* monoclinic ZrO2, Sn-for-Zr substitution, charge -1, spin 1/2, about C1 symmetry, nucleus: O with 3 Zr at 2.13 to 2.21 Å and 1 Sn at 2.32 Å, 2.32 Å from the atom with the most spin: r²SCAN on HSE06 geometries (remark: this charge is never the stable one; in a test radical the isotropic part was over 25% off the all-electron value) ¹⁷O Fermi contact term -97.9 MHz, axial component of the ¹⁷O hyperfine tensor, (A∥ − A_iso)/2 -10.7 MHz
* alpha-Al2O3 (R-3c), Ag in an interstitial position, charge +2, spin 1/2, about Ci symmetry, nucleus: O with 4 Al at 1.89 to 2.13 Å and 1 Ag at 2.18 Å, 2.18 Å from the atom with the most spin, mean of 2 alike: DD-PBE0 on HSE06 geometries ¹⁷O Fermi contact term 7.60 MHz, axial component of the ¹⁷O hyperfine tensor, (A∥ − A_iso)/2 0.45 MHz, ¹⁷O nuclear quadrupole coupling e²Qq/h 2.06 MHz, spin-up minus spin-down electron count in the atom's Voronoi cell -0.009 electrons
* polar orthorhombic HfO2 (Pca2_1), N-for-O substitution complexed with a N-for-O substitution, charge +1, spin 1/2, on the O site with 3 Hf at a mean 2.10 Å and the O site with 3 Hf at a mean 2.10 Å, about C1 symmetry, nucleus: O with 4 Hf at 2.10 to 2.31 Å, 2.52 Å from the atom with the most spin: HSE (remark: the electron may be partly the host's own) ¹⁷O Fermi contact term -3.96 MHz, axial component of the ¹⁷O hyperfine tensor, (A∥ − A_iso)/2 -1.55 MHz, ¹⁷O nuclear quadrupole coupling e²Qq/h -1.51 MHz, EFG asymmetry (Vxx − Vyy)/Vzz 0.76, spin-up minus spin-down electron count in the atom's Voronoi cell 0.007 electrons, spin-up minus spin-down s occupation in the atom's PAW sphere 0.001 electrons